First-principles data

Task: estimate the DFT-PBEsol result for Nb3CuN (Pm-3m).
Answer: volume per atom 14 Å^3/atom

Q: What does DFT-PBEsol give for W2BiAgO8 (P-1)?
A: The volume per atom is 14 Å^3/atom.